Crystal	System	Method	Remark	O-Nb ICOHP (avg.), added O attached to 3 Nb [eV]	Mean ICOBI per O–Nb bond, added O with 3 Nb neighbors
Nb(110) surface carrying 13.0 adsorbed oxygen atoms per nm², with no termination before adsorption	0.92 nm² surface cell	r2SCAN+rVV10	from a provisional projection	-4.33	0.57